Calculated properties

α-quartz SiO2 in P3_221, sodium-aluminum pair (Na(i)–Al(Si)), in the q = 0 charge state
functional: r2SCAN
remark: such values missed their lab check
initial-state O 1s binding-energy shift from the perfect crystal (one atom 3.2 Å from the defect's centre): 0.22 eV
initial-state O 1s binding-energy shift from the perfect crystal (one atom 3.4 Å from the defect's centre, the lower in value of 2 sorts there): 0.47 eV
initial-state O 1s binding-energy shift from the perfect crystal (one atom 3.4 Å from the defect's centre, the higher in value of 2 sorts there): 0.60 eV
initial-state Si 2p binding-energy shift from the perfect crystal (one atom 3.5 Å from the defect's centre): -0.60 eV
initial-state O 1s binding-energy shift from the perfect crystal (one atom 3.5 Å from the defect's centre): 0.64 eV
initial-state Si 2p binding-energy shift from the perfect crystal (one atom 3.9 Å from the defect's centre): -0.60 eV

hafnium zirconium oxide (HfZrO4) in Pc, lanthanum-lanthanum pair (La(Zr)–La(Hf)), ferroelectric orthorhombic phase with alternating (001) planes of Hf and Zr, q = 0
functional: r2SCAN
remark: such values missed their lab check
initial-state O 1s binding-energy shift from the perfect crystal (one atom 3.2 Å from the defect's centre): -0.27 eV
initial-state O 1s binding-energy shift from the perfect crystal (one atom 3.3 Å from the defect's centre): 0.11 eV
initial-state O 1s binding-energy shift from the perfect crystal (one atom 3.7 Å from the defect's centre): 2.88 eV
initial-state O 1s binding-energy shift from the perfect crystal (one atom 3.8 Å from the defect's centre): -0.27 eV
initial-state O 1s binding-energy shift from the perfect crystal (one atom 3.9 Å from the defect's centre): -0.40 eV
initial-state O 1s binding-energy shift from the perfect crystal (one atom 4.0 Å from the defect's centre): -0.12 eV

baddeleyite-type HfO2, yttrium-lutetium pair (Y(Hf)–Lu(Hf)), in the q = 0 charge state
functional: r2SCAN
remark: such values missed their lab check
initial-state O 1s binding-energy shift from the perfect crystal (one atom 1.3 Å from the defect's centre): -0.26 eV
initial-state O 1s binding-energy shift from the perfect crystal (one atom 1.9 Å from the defect's centre): 2.44 eV
initial-state O 1s binding-energy shift from the perfect crystal (one atom 2.5 Å from the defect's centre): -0.32 eV
initial-state O 1s binding-energy shift from the perfect crystal (one atom 2.8 Å from the defect's centre): -0.15 eV
initial-state O 1s binding-energy shift from the perfect crystal (one atom 2.9 Å from the defect's centre): -0.13 eV
initial-state O 1s binding-energy shift from the perfect crystal (one atom 3.0 Å from the defect's centre): -0.12 eV

hexagonal La2O3, substitutional zirconium on the lanthanum site, in the q = -1 charge state
functional: r2SCAN
remark: such values missed their lab check
initial-state O 1s binding-energy shift from the perfect crystal (mean over 2 atoms 2.1 Å from the defect's centre, the lower in value of 2 sorts there): 0.18 eV
initial-state O 1s binding-energy shift from the perfect crystal (one atom 2.1 Å from the defect's centre, the higher in value of 2 sorts there): 0.29 eV
initial-state O 1s binding-energy shift from the perfect crystal (mean over 2 atoms 2.2 Å from the defect's centre): 0.00 eV
initial-state O 1s binding-energy shift from the perfect crystal (mean over 2 atoms 3.4 Å from the defect's centre): -0.27 eV